{"compound": "tetragonal CrBO₄", "space_group": "I-4", "method": "PBEsol", "V/N [A^3/atom]": 12.7}